Calculations on Pt on Mg's site in MgO in Fm-3m (charge 0, spin 1, about Oh symmetry, nucleus: Pt with 6 O at 2.23 Å, part of the defect and with the most spin) with DD-PBE0 on HSE06 geometries (remark: transition-metal guests' couplings missed their lab check; much of the isotropic part may be the PAW potential's error; the orbital term is left out, and may be large) yield an isotropic ¹⁹⁵Pt hyperfine coupling a of -1620 MHz.